1. Nb<sub>3</sub>AlC<sub>2</sub> (space group P6<sub>3</sub>/mmc): r2SCAN D<sub>calc</sub> 6.797 g/cc, mean NN distance 2.306 angstrom, cell parameter a 3.114 angstrom, c-axis length 19.19 angstrom, avg. 1NN shell distance (Nb site) 2.207 angstrom
2. rutile VO2 (space group P42/mnm), spins alternating (101) planes: PBE D<sub>calc</sub> 4.643 g/cc, mean NN distance 1.914 angstrom [measured: VO2 (tetragonal, P42/mnm): density 4.65 g/cm³ (theoretical density)]
3. AlSb (aluminium antimonide) (space group P4/mmm): r2SCAN D<sub>calc</sub> 4.841 g/cc, mean NN distance 2.717 angstrom, cell parameter a 2.967 angstrom, Al-site bond length averaged over the 6 nearest neighbours 2.884 angstrom [measured: AlSb (sphalerite, F-43m): density 4.218 g/cm³]
4. IrCuAl (space group F-43m): PBEsol D<sub>calc</sub> 10.50 g/cc, mean NN distance 2.440 angstrom, cell parameter a 5.634 angstrom, Ir-site bond length averaged over the 4 nearest neighbours 2.440 angstrom
5. ordered CuSn<sub>0.5</sub>Ge<sub>0.5</sub>O<sub>2</sub> (space group P-3m1): PBE D<sub>calc</sub> 5.486 g/cc, mean NN distance 1.938 angstrom, cell parameter a 3.381 angstrom, c-axis length 11.69 angstrom, Sn-site bond length averaged over the 6 nearest neighbours 2.261 angstrom
6. AuGaSTe (space group Fmmm): r2SCAN D<sub>calc</sub> 7.839 g/cc, mean NN distance 2.738 angstrom, cell parameter a 7.002 angstrom, unit-cell parameter b 8.761 angstrom, c-axis length 11.78 angstrom, Au-site bond length averaged over the 4 nearest neighbours 2.693 angstrom
7. LiAuB2C2 (space group P-3m1): PBEsol D<sub>calc</sub> 6.712 g/cc, mean NN distance 1.886 angstrom, cell parameter a 2.716 angstrom, c-axis length 9.666 angstrom, Au-site bond length averaged over the 18 nearest neighbours 3.214 angstrom
8. Sc<sub>3</sub>LuN (space group Pm-3m): PBEsol D<sub>calc</sub> 5.688 g/cc, mean NN distance 2.467 angstrom, cell parameter a 4.556 angstrom, Lu-site bond length averaged over the 12 nearest neighbours 3.221 angstrom
9. FeSn<sub>2</sub> (iron distannide) (space group P4/mmm): PBE D<sub>calc</sub> 7.852 g/cc, mean NN distance 2.752 angstrom, cell parameter a 3.187 angstrom, c-axis length 6.107 angstrom, Sn-site bond length averaged over the 5 nearest neighbours 2.791 angstrom
10. SrMgNb<sub>2</sub>O<sub>6</sub> (space group P4/mmm): LDA D<sub>calc</sub> 5.249 g/cc, mean NN distance 2.146 angstrom, cell parameter a 5.604 angstrom, c-axis length 3.966 angstrom, Mg-site bond length averaged over the 12 nearest neighbours 2.803 angstrom
11. LuPb<sub>2</sub>AsO<sub>6</sub> (space group P4/mmm): r2SCAN D<sub>calc</sub> 9.344 g/cc, mean NN distance 2.117 angstrom, cell parameter a 4.158 angstrom, c-axis length 7.814 angstrom, As-site bond length averaged over the 2 nearest neighbours 1.708 angstrom
12. MoTaC<sub>2</sub> (space group P-3m1): PBEsol D<sub>calc</sub> 11.49 g/cc, mean NN distance 2.216 angstrom, cell parameter a 2.975 angstrom, c-axis length 5.677 angstrom, Ta-site bond length averaged over the 6 nearest neighbours 2.253 angstrom